Simulation summary

DFT-PBEsol run on isolated Pd adatom at the A-type step (square microfacet) of Ag(111) finished: adsorption energy difference between the foot of the step and the terrace (step minus terrace, negative if the step is favored) = -0.866 eV
DFT-HSE06 run on O_2Ge≡Si• near the interface of SiO2 on Ge(001), 1.1 Å into the amorphous SiO2 from interface 2, total charge 0, reaction: Si• + H2 → Si-H + H (remark: one path at one site in one model; the dangling bond's spin starts on another atom; the bonds that change differ from those named; this method missed its lab check) finished: energy of the separated products relative to the separated reactants = 0.77 eV
rev-vdW-DF2 run on reaction Ru(EtCp)(dmpd)* + O* → Ru(dmpd)* + cyclo[C(CH2CH3)CHCH(O)CHCH]* on Ru(10-11), dmpd: 2,4-dimethylpentadienyl (remark: this method missed its lab check; only an estimate, as no saddle converged) finished: activation energy relative to the separately adsorbed reactants = 1.43 eV
DFT-HSE06 run on beta-gallia [C2/m], pair made of Fe substituting for Ga and Li substituting for Ga (FeGa–LiGa), charge -2, spin 5/2, on the Ga site with 6 O at a mean 2.00 Å and the Ga site with 6 O at a mean 2.00 Å, about C1 symmetry, nucleus: O with 1 Ga at 1.79 Å, 1 Fe at 1.86 Å and 1 Li at 2.06 Å, 1.86 Å from the atom with the most spin finished: Np↑ − Np↓ in the atom's PAW sphere = 0.180 electrons